Calculated properties

Calculations on a (2 2 1)-oriented surface of Ca6 N2 Pb1 Se1 [Fm$\bar{3}$m, No. 225] with r²SCAN yield a surface energy of 1.08 J/m². With r²SCAN, we obtain for ZnCN<sub>2</sub> [#122] an electronic permittivity by r2SCAN of 3.51. Calculations on Mg3GaN [Pm-3m] with PBEsol yield a resistivity at 300 K of a square wire 8 nm wide of 31.5 μΩ cm. With full matrix elements in PBEsol, on HSE06's bands, we obtain for ordered Ge<sub>0.25</sub>Si<sub>0.75</sub>C [#115] (carriers: electrons) an electron mobility from full matrix elements of 1800 cm²/(V s). With r²SCAN, we obtain for Sr<sub>2</sub>TeF<sub>2</sub> [#139] a volume of 22.8 Å³ per atom. Calculations on YVGe3 [P63/mmc] with r²SCAN, from the Fermi surface yield a mean plasma frequency of 0.90 eV. With HSE06, we obtain for GeO<sub>2</sub> [#87] an energy of formation of -1.65 eV per atom. Experiment gives GeO2 (amorphous) a formation enthalpy of -1.855 eV/atom (298 K, glass). Calculations on KScO<sub>2</sub> [#166] with r²SCAN yield a net moment of 0.00 μB per atom. Calculations on MgZn<sub>4</sub>InAlO<sub>8</sub> [#6] with r²SCAN yield a density-of-states mass of the electrons of 0.31 mₑ, a density-of-states mass of the holes of 2.81 mₑ, an electrons' least distance to the next band, among the states near their edge of 0.82 eV, an electron mass in the lightest direction of 0.27 mₑ, an electron mass in the heaviest direction of 0.49 mₑ and a distance from the electrons' edge to the other spin's of 0.00 eV. Calculations on Hf2N2Te [Immm] with r²SCAN yield a volume of 19.1 Å³ per atom. With r²SCAN, we obtain for La<sub>4</sub>Ga<sub>6</sub>O<sub>15</sub> [#46] a bulk modulus of 130 GPa. With Boltzmann equation in r²SCAN+rVV10, we obtain for Bi<sub>2</sub>GaAsTe<sub>6</sub> [#146] (temperature: 300) a mean lattice thermal conductivity at 300 K by the Boltzmann equation in r2SCAN of 1.51 W/(m K), a lattice thermal conductivity in its worst direction at 300 K by the Boltzmann equation in r2SCAN of 0.60 W/(m K), a ratio of the best direction's lattice thermal conductivity to the worst's at 300 K by the Boltzmann equation in r2SCAN of 3.27, a mean width of the phonons, as a share of their frequency, at 300 K by the Boltzmann equation in r2SCAN of 1.72 % and a share of the lattice thermal conductivity that is tunnelling between modes at 300 K by the Boltzmann equation in r2SCAN of 4.08 %. With r²SCAN, we obtain for TiNi<sub>7</sub>BeGa<sub>3</sub> [#10] a net moment of 0.00 μB per atom. With r²SCAN, we obtain for La3ThSi8 [C222] a net moment of 0.00 μB per atom. Calculations on Sr4CrV3O12 [Cmmm] with r²SCAN+U, with PBEsol+U's ε∞ yield a static permittivity of 64.6. Calculations on Cr<sub>2</sub>Ti<sub>2</sub>O<sub>7</sub> [#2] with r²SCAN+U yield an energy of formation of -2.86 eV per atom. Calculations on CsCl-type ScCo with r²SCAN, Reuss's bound at 300 K yield a Reuss bulk modulus at 300 K by r2SCAN of 95.6 GPa. Calculations on the (10-14) surface of TiWC2 [R-3m] with r²SCAN yield a work function of 3.78 eV. With Boltzmann equation in PET-MAD, on a structure that the potential relaxed and DFT didn't, we obtain for CaAs<sub>2</sub>O<sub>6</sub> [#162] (temperature: 300) a mean lattice thermal conductivity at 300 K by the Boltzmann equation in a learned potential of 17.56 W/(m K), a lattice thermal conductivity in its best direction at 300 K by the Boltzmann equation in a learned potential of 22.44 W/(m K), a lattice thermal conductivity in its worst direction at 300 K by the Boltzmann equation in a learned potential of 7.79 W/(m K), a ratio of the best direction's lattice thermal conductivity to the worst's at 300 K by the Boltzmann equation in a learned potential of 2.88, a mean lattice thermal conductivity with one isotope of each element at 300 K by the Boltzmann equation in a learned potential of 17.72 W/(m K) and a mean width of the phonons, as a share of their frequency, at 300 K by the Boltzmann equation in a learned potential of 0.85 %. With r²SCAN with independent particles and HSE06's gap, we obtain for GaAl3Te6 [Pm] (gap: HSE06, wavelength: 589, thickness: 500) a spread of the onset of absorption between polarisations of 1.01 eV, an absorption coefficient at 589 nm of 0.84 per μm, a limiting solar efficiency of a film 500 nm thick of 18.9 % and an electronic permittivity by independent particles of 7.42. With strained cells' levels (r²SCAN, without spin-orbit coupling), we obtain for α-GeTe [R3m] (temperature: 600, bands: hse06, carriers: electrons, doping: 19) an electrons' deformation potential of 2.7 eV. With r²SCAN, we obtain for Zr<sub>2</sub>Nb [#164] a density of 7.21 g/cm³, an energy above competing phases of 120 meV/atom, a cohesive energy of 5.82 eV/atom and a states at Fermi level of 1.62 per eV per atom. Calculations on C11b ReSi<sub>2</sub> with r²SCAN yield a density of 10.28 g/cm³, an energy above competing phases of 234 meV/atom, a cohesive energy of 5.78 eV/atom and a states at Fermi level of 0.40 per eV per atom. Measurements on ReSi2 (I4/mmm) find a density of 10.66 g/cm³ (tetragonal). With r²SCAN, we obtain for LaGaGeO5 [P-1] a net moment of 0.00 μB per atom. With Boltzmann equation in PET-MAD, on a structure that the potential relaxed and DFT didn't, we obtain for Mg<sub>2</sub>ZnTeO<sub>6</sub> [#146] (temperature: 300) a mean lattice thermal conductivity at 300 K by the Boltzmann equation in a learned potential of 6.39 W/(m K), a lattice thermal conductivity in its best direction at 300 K by the Boltzmann equation in a learned potential of 7.05 W/(m K), a lattice thermal conductivity in its worst direction at 300 K by the Boltzmann equation in a learned potential of 6.07 W/(m K), a ratio of the best direction's lattice thermal conductivity to the worst's at 300 K by the Boltzmann equation in a learned potential of 1.16, a mean lattice thermal conductivity with one isotope of each element at 300 K by the Boltzmann equation in a learned potential of 6.49 W/(m K) and a mean width of the phonons, as a share of their frequency, at 300 K by the Boltzmann equation in a learned potential of 1.79 %. Calculations on NiMo(BO<sub>3</sub>)<sub>2</sub> [#148] (temperature: 300) with r²SCAN+U yield a share of the heat-carrying phonons' scattering that is by four-phonon collisions at 300 K by the Boltzmann equation in r2SCAN+U of 3.0 %, a free path beyond which half of the heat is carried at 300 K by the Boltzmann equation in r2SCAN+U of 51.8 nm and a rise in the lattice thermal conductivity in r2SCAN+U at 300 K with one isotope of each element of 4.1 %. Calculations on InGa7Se11 [P1] (temperature: 300) with HSE06 yield a lattice thermal conductivity in its best direction at 300 K by the Boltzmann equation in HSE06 of 1.01 W/(m K), a mean lattice thermal conductivity with one isotope of each element at 300 K by the Boltzmann equation in HSE06 of 0.92 W/(m K), a share of the heat-carrying phonons' scattering that is by four-phonon collisions at 300 K by the Boltzmann equation in HSE06 of 18.0 %, a free path beyond which half of the heat is carried at 300 K by the Boltzmann equation in HSE06 of 54.5 nm, a lattice thermal conductivity along a at 300 K by the Boltzmann equation in HSE06 of 0.95 W/(m K) and a lattice thermal conductivity along b at 300 K by the Boltzmann equation in HSE06 of 0.86 W/(m K). Calculations on MnGaN<sub>2</sub> [#33] with HSE06 yield a calculated band gap of 0.97 eV. Calculations on Lu<sub>3</sub>NbOs<sub>4</sub> [#123] (spin-orbit: if heavy) with Eliashberg theory (on r²SCAN's linear response, with PBEsol's spin-orbit correction) yield a superconducting temperature by isotropic Eliashberg theory in r2SCAN, with any correction for spin-orbit coupling of 0.0 K, a superconducting temperature by anisotropic Eliashberg theory in r2SCAN, with any correction for spin-orbit coupling of 0.6 K, an electron-phonon coupling λ in r2SCAN, with any correction for spin-orbit coupling of 0.34, a logarithmic mean energy of the phonons that couple in r2SCAN, with any correction for spin-orbit coupling of 13.4 meV, a Sommerfeld coefficient γ in r2SCAN, with any correction for spin-orbit coupling of 14.32 mJ/(mol K²) and a product of λ and the phonons' mean square energy of 73 meV². With r²SCAN, we obtain for CdSi<sub>7</sub>P<sub>2</sub> [#119] an energy of formation of -0.06 eV per atom. With AMSET without the carriers' screening of phonons (r²SCAN's bands fitted to HSE06's, with spin-orbit coupling), we obtain for Hg2Ni3O8 [C2/m] (temperature: 600, bands: hse06, carriers: holes, doping: 19) a mobility of holes at 600 K by AMSET of 3 cm²/(V s), a mobility of holes at 600 K by AMSET along the second-best axis of 4 cm²/(V s), a share of polar phonons in the pure crystal's scattering of holes at 600 K of 94 %, a rate at which polar phonons scatter holes in the pure crystal at 600 K of 195.2 per ps, a mobility with 10¹⁹ holes per cm³ at 600 K by AMSET of 3 cm²/(V s) and a conductivity with 10¹⁹ holes per cm³ at 600 K by AMSET of 4 S/cm. Calculations on Zr<sub>3</sub>Co [#62] with r²SCAN yield a calculated band gap of 0.00 eV.